First-principles data

* interstitial-type O defect near the boundary of non-crystalline SiO2 on non-crystalline InGaZnO4, 5.7 Å into the amorphous InGaZnO4 from interface 1, bonded to 1 In + 1 O + 1 Zn at charge +2, bonded to 2 Ga + 1 In + 1 Zn at charge -2: DFT (r2SCAN) (remark: one site in one model; includes a wider rearrangement of the stack; the defect moves or rebonds away from this site; not converged with the cell's size; its depth differs with its charge; the same calculation in HSE06 missed its lab check) U_eff = E(q+1) + E(q−1) − 2E(q) at q = -1 -0.58 eV
* monoclinic (P21/c) HfO2 with Ba on 3.12% of the cation sites and Nb on 6.25% of the cation sites, stress-free, one quasi-random Hf29Nb2BaO64 cell: HSE06 on r2SCAN+rVV10 geometries (remark: not checked against measurements) ΔE_HOMO relative to the polar Pca2_1 phase, aligned at the anions 0.05 eV, ΔEC relative to the polar Pca21 phase (aligned at the anions) 0.04 eV
* a-SiO2 (1.4 free OH nm⁻²), etch step (*O)SiF3 + HF(g) + HF(g) → *OH + HF(g) + SiF4(g) (HF breaking the last Si-O back bond, with a second HF as the proton's relay; once the site has reacted with 2 HF), at the Si that starts bonded to F at 1.56, F at 1.57, F at 1.58 and O at 1.59 Å, whose 1.59 Å bond breaks, 1.45 nm² cell: RPBE//r2SCAN+rVV10 (remark: not checked against measurements; one patch of a glass that a learned potential made; one site of one small amorphous model; the surface is metastable, as it has a lower form) ΔE_ads of the co-adsorbed reactant pair (negative if favorable) -0.70 eV, net energy change from isolated reactants to isolated products -0.33 eV, adsorbed product complex energy with respect to the isolated reactants -0.23 eV, ΔE_des for removal of both gas-phase products -0.09 eV
* SiHCl3(ads) → SiHCl2(ads) + Cl(ads) on Si-terminated NiSi2(111), PF3-precovered at 1.7 nm⁻², 1.15 nm² cell: harmonic transition-state theory on rev-vdW-DF2 (remark: this method missed its lab check on clean surfaces' barriers; an adsorbed state may be short-lived; DFT didn't follow the whole path) log10(k_rev/s⁻¹) at 300 °C, per site at unit coverages -1.1